Calculated properties

formula & space group & case & method & result \\
\hline
chalcopyrite CuBSe$_{2}$ & - & - & GW (G0W0@r2SCAN) & absorption edge at α = 10 μm⁻¹ 3.072 eV; spectral reflectance at 589 nm 27.22 %; n(589 nm) 3.182; Im(ñ) at 589 nm 0.000; n(193 nm) 2.679; Im(ñ) at 193 nm 1.541 \\
Ni$_{6}$PdCoGe$_{4}$ & P4mm, No. 99 & 1:1 superlattice & PBEsol & calculated bandgap 0.00 eV \\